formula & symmetry & system & method & remark & result \\
\hline
molybdenum mononitride (MoN) & P63/mmc & (10-13) face & PBEsol & - & surface energy per unit area 2.37 J m⁻² \\
Co3Mn5(310) & Im-3m & - & r2SCAN & - & surface energy per unit area 2.29 J m⁻² \\
C4N4Te & P212121 & - & DD-RSH-CAM with spin-orbit coupling & - & calculated band-gap energy 3.21 eV \\
GaIn3P4(310) & P-43m & - & r2SCAN+rVV10 & - & surface energy per unit area 1.05 J m⁻² \\
MoSn3Zr12O32 & I-43m & - & r2SCAN & - & V/N 11.2 A^3/atom \\
ditantalum silicide (Ta2Si) & Fddd & (131) face & r2SCAN & - & surface energy per unit area 2.76 J m⁻² \\
NiAs-type titanium monoantimonide & - & - & r2SCAN & - & density ρ 6.38 g/cm^3; E_hull (compound itself excluded from the hull) -54 meV/atom; crystal binding energy relative to isolated atoms 4.16 eV atom⁻¹; DOS(E_F) 0.77 per eV per atom \\
BiAlSe3 & Ama2 & neutral Se vacancy & HSE06+D3 & - & M_tot(with vacancy) − M_tot(pristine) 0.00 μB \\
Zr7GaN8 & Fm-3m & - & r2SCAN & - & magnetization M 0.00 μB/atom \\
AlCd2CuS4 & Pmn21 & - & HSE06+D3 & - & calculated band-gap energy 2.51 eV \\
CdMg3S4(210) & P-43m & - & r2SCAN & - & surface energy per unit area 0.85 J m⁻² \\
Cu3Si & P63/mmc & - & r2SCAN & - & density ρ 7.78 g/cm^3; E_hull (compound itself excluded from the hull) 24 meV/atom; DOS(E_F) 0.25 per eV per atom \\
ZnSnAs2 & P-4m2 & - & r2SCAN+rVV10 & - & elongation ratio of the Wulff shape 1; equilibrium morphology flatness 1.21; Wulff area ratio A_{hkl}/A_total for the dominant form 31 %; ⟨γ⟩_Wulff 0.82 J m⁻²; nanoparticle formation energy (size 5 nm) -0.087 eV atom⁻¹; degree of sphericity of the equilibrium crystal habit 0.96 \\
Hf5Te4 & I4/m & - & r2SCAN+rVV10 & - & density ρ 10.86 g/cm^3; E_hull (compound itself excluded from the hull) 10 meV/atom; crystal binding energy relative to isolated atoms 5.57 eV atom⁻¹; DOS(E_F) 0.57 per eV per atom \\
Sn4Ti7 & C2/m & - & r2SCAN+rVV10 & the magnetic order is undecided & maximum local magnetic moment 1.23 μB; net magnetization 0.06 T; absolute DOS spin polarization at E_F 3 % \\
Ti3CrLa3O12 & Pm & - & r2SCAN+U & - & maximum local magnetic moment 2.35 μB; net magnetization 0.00 T; E(lowest non-FM order) − E(FM) -9 meV per magnetic atom \\
Co4La3Si4 & Immm & - & r2SCAN & - & maximum local magnetic moment 1.15 μB; net magnetization 0.00 T; absolute DOS spin polarization at E_F 0.00 % \\
CuGeAsSe(0001) & R3m & - & RPBE & on the As side of (0001), next to As and Ge, at a higher saddle than the lowest, with the bond at 1.39 Å & DFT-RPBE transition state energy for dissociative chemisorption of O2 1.505 eV \\
FeSi-type manganese monosilicide(100) & - & - & r2SCAN & - & workfunction 4.38 eV \\
ScGa3(NO2)4(NO3)16 & I-4 & - & HSE06+D3 & - & calculated E_g^SOC 3.85 eV; density ρ 2.24 g/cm^3; E_hull (compound itself excluded from the hull) 1 meV/atom \\
TiNi2Si & P63/mmc & - & r2SCAN & - & magnetization M 0.00 μB/atom \\
Ti3La4O12 & R-3 & - & r2SCAN+rVV10 & - & B_0 171 GPa \\
CdBiS2Br & C2/m & - & HSE06 & - & calculated band-gap energy 2.61 eV \\
MnCuCl3 & Pnma & - & r2SCAN+U+rVV10 & - & modulus of rigidity 11 GPa; elastic modulus (E) 31 GPa \\